DFT results

formula & system & theory & remark & defect level (+1/-1) above E_V of silicon [eV] \\
\hline
interstitial H near the interface of nitrided SiO2 on Si(110) & d = 0.5 Å from interface 1 into a-SiO2, bonding: 1 N (q = +1), 1 Si (q = -1) & r2SCAN meta-GGA & one site in one model; one charge is only metastable; the same calculation in HSE06 missed its lab check & 0.98 \\